DFT results

Ir6Ba7O19 (space group C2/m) / DFT (LDA) / TD-DFT reflectivity R at λ = 58.4 nm: 17.5 % / TD-DFT reflectivity R at λ = 30.4 nm: 1.61 % / 1/α at 58.4 nm (TDDFT): 4.7 nm / 1/α at 30.4 nm (TDDFT): 18.1 nm
CuLa2Sb4 (space group P-4m2) / DFT (r2SCAN) / TD-DFT reflectivity R at λ = 58.4 nm: 1.7 % / TD-DFT reflectivity R at λ = 30.4 nm: 0.21 % / 1/α at 58.4 nm (TDDFT): 20.0 nm / 1/α at 30.4 nm (TDDFT): 39.8 nm
TcGa2Cl6 (space group Fm-3m) / DFT (r2SCAN) / TD-DFT reflectivity R at λ = 58.4 nm: 8.6 % / TD-DFT reflectivity R at λ = 30.4 nm: 0.19 % / 1/α at 58.4 nm (TDDFT): 11.7 nm / 1/α at 30.4 nm (TDDFT): 62.7 nm
Si / DFT (LDA) / TD-DFT reflectivity R at λ = 58.4 nm: 5.2 % / TD-DFT reflectivity R at λ = 30.4 nm: 0.17 % / 1/α at 58.4 nm (TDDFT): 107.3 nm / 1/α at 30.4 nm (TDDFT): 228.9 nm